Simulation summary

- monoclinic HfO2 in P21/c, #14, interstitial Ta, N↑ − N↓ equivalent to 1 μB at q = 0 and 0 μB at q = -1: HISS + one-dimensional multiphonon theory with HSE06 coupling (remark: such values missed their lab check badly, and real capture can be far faster) direct multiphonon capture cross-section at 300 K (electron capture at charge 0) 4.9e-15 cm²